{"compound": "InV2O5", "space_group": "Cmcm", "method": "r²SCAN+U", "formation energy [eV per atom]": -2.28}
{"compound": "Sn2CdMgAs4", "space_group": "I-4", "method": "HSE06", "calculated band gap [eV]": 0.84}